First-principles data

the reaction Rh(CH2CHCHCH2)(Cp)* → Rh(Cp)* + CH2CHCHCH2* on Rh(111) precovered with 10.2 O per nm², 1.57 nm² cell by rev-vdW-DF2 (remark: DFT didn't follow the whole path) → Rh-C separation at the saddle point for the dissociating bond 3.07 Å, magnitude of the imaginary frequency at the transition state in the rigid-slab approximation 37 1/cm, Q_ads^TS (Bader, net) 1.21 e, ΔZPE‡ (forward) 0.00 eV